Computed values

formula  space group  system  functional  remark  result
hafnium titanium vanadium oxide Hf₂TiVO₈  C2/m, #12  under biaxial strain of -2.4% in the (001) plane  DFT (PBE)  -  net magnetization 0.08 Bohr magnetons per atom
In2Al3P2As3  R3m  -  MACE-MPA-0 (machine-learned potential)  without LO-TO splitting  highest Γ-point phonon frequency 421 cm-1